{"formula": "SiGe7", "sg": "P-43m", "xc": "Tersoff (force field)", "volume [Å³/atom]": 22}
{"formula": "TiHfCN", "sg": "R3m", "case": "neutral O interstitial, 28-atom cell, from the pure elements", "xc": "DFT (PBEsol)", "formation energy [eV]": 0.7}
{"formula": "In5P2AsSb2", "sg": "Cm", "case": "(010) surface, 4.4 Å film", "xc": "PBE+D3(BJ)", "remark": "doubtful: it includes the strain energy of another functional's geometry", "surface energy [J/m2]": 0.6}
{"formula": "HfS₂", "case": "free-standing 2D crystal", "xc": "hybrid DFT (HSE06)", "ionization potential [eV]": 7.0}
{"formula": "alpha-SnS", "case": "free-standing 2D crystal, 3-layer", "xc": "rVV10", "electron affinity [eV]": 3.6, "measured": "SnS (Pnma): electron affinity 3.65 eV (single crystal, 300 K, XPS and IPES)"}
{"formula": "(100)-oriented ordered Ta₀.₅Nb₀.₅N surface", "sg": "Imm2, No. 44", "case": "film thickness 7.3 Å", "xc": "DFT (PBEsol)", "mean distance to the nearest neighbour [Å]": 2.128, "distance between the film's outermost nuclei [Å]": 5.722, "shortest distance between two atoms [Å]": 2.034}
{"formula": "Cd₂YSi₂", "sg": "P3̄m1, No. 164", "xc": "DFT (PBE)", "density of states within about 0.4 eV of the Fermi level [states/eV per atom]": 0.354}
{"formula": "AuInTe2", "sg": "R3m", "case": "(11-20) surface, 9.3 Å film", "xc": "BLYP", "electron affinity [eV]": 4.1}
{"formula": "W3GeSi5", "sg": "Fmm2", "case": "(100) surface, 6.8 Å film", "xc": "DFT (PBE)", "density of states within about 0.2 eV of the Fermi level [states/eV per atom]": 0.709}
{"formula": "InAlPAs", "sg": "R3m", "case": "Ge substituting for P (next to 1 Al and 3 In), 1 in 8", "xc": "DFT (PBEsol)", "remark": "doubtful: the moment doesn't fit the electron count, so bands are partly filled on this k-mesh", "net spin moment of the cell [μB]": 0.542, "largest spin moment on one atom [μB]": 0.084}
{"formula": "ReW₂S₆", "sg": "Cm, No. 8", "xc": "rev-vdW-DF2", "volume [Å³/atom]": 18}
{"formula": "(001)-oriented rutile VO₂ surface", "sg": "P4₂/mnm, No. 136", "case": "film thickness 5.7 Å", "xc": "DFT (r2SCAN)", "density of states within about 0.2 eV of the Fermi level [states/eV per atom]": 0.391, "spin polarisation near the Fermi level [%]": 100, "largest spin moment on one atom [μB]": 1.171}
{"formula": "BaS", "sg": "I4/mmm", "case": "Sb substituting for S, under +1% of biaxial strain in the (001) plane, 6.25% Sb", "xc": "DFT (PBEsol)", "lattice constant a [Å]": 4.544, "lattice constant c [Å]": 6.376, "mean distance from the doped site to its 6 nearest neighbours [Å]": 3.338, "change in volume per atom [%]": 0.746}
{"formula": "LaPd2Sb2", "sg": "P4/nmm", "xc": "r2SCAN+rVV10", "density of states within about 0.2 eV of the Fermi level [states/eV per atom]": 0.346}
{"formula": "(112̄0)-oriented ordered Sr₀.₅Ca₀.₅F₂ surface", "sg": "R3̄m, No. 166", "case": "film thickness 5.9 Å", "xc": "DFT (PBEsol)", "mean distance to the nearest neighbour [Å]": 2.322, "distance between the film's outermost nuclei [Å]": 4.018, "shortest distance between two atoms [Å]": 2.245}
{"formula": "Zn5S4Te", "sg": "I-4m2", "xc": "DFT (PBEsol)", "lattice constant a [Å]": 3.901, "lattice constant c [Å]": 27.33, "density [g/cm³]": 4.654, "mean distance to the nearest neighbour [Å]": 2.362, "mean distance from Zn to its 4 nearest neighbours [Å]": 2.384}
{"formula": "wurtzite AlAs", "sg": "P63mc", "case": "(11-20) surface, 12.1 Å film", "xc": "DFT (PBE)", "ionization potential [eV]": 5.4, "measured": "AlAs (F-43m): ionisation energy 6 eV"}
{"formula": "Cu₂SeBr", "sg": "R3m, No. 160", "xc": "MACE-MPA-0 (machine-learned potential)", "volume [Å³/atom]": 23}
{"formula": "GaAsP₂Se₆", "sg": "R3, No. 146", "case": "free-standing 2D crystal, number of layers: 1", "xc": "rVV10", "cleavage energy [J/m2]": 0.3}
{"formula": "(101̄0)-oriented BiCu surface", "sg": "P6₃/mmc, No. 194", "case": "film thickness 3.8 Å", "xc": "DFT (PBEsol)", "work function [eV]": 3.6}
{"formula": "ZrPI", "case": "free-standing 2D crystal", "xc": "DFT (r2SCAN)", "lattice constant a [Å]": 3.920, "height between the outermost atoms [Å]": 3.230}
{"formula": "(0001)-oriented Tl surface", "sg": "P6₃/mmc, No. 194", "case": "film thickness 13.9 Å", "xc": "DFT (r2SCAN)", "remark": "doubtful: it includes the strain energy of another functional's geometry", "surface energy [J/m2]": 0.4, "measured": "Tl (phase not stated): mean surface energy 0.562 J/m² (525 to 559 K)"}
{"formula": "Mn₂Sb", "sg": "P4/nmm, No. 129", "xc": "DFT-LDA", "remark": "not the ground state", "density of states within about 0.2 eV of the Fermi level [states/eV per atom]": 1.234, "spin polarisation near the Fermi level [%]": 6.97, "largest spin moment on one atom [μB]": 2.830, "measured": "ordered moment 2.1 μB (for Mn, site I, neutron diffraction)"}
{"formula": "(110)-oriented α-Fe surface", "case": "film thickness 13.8 Å", "xc": "DFT (r2SCAN)", "work function [eV]": 4.9, "measured": "work function 5.05 eV (bcc, single crystal, (110) face)"}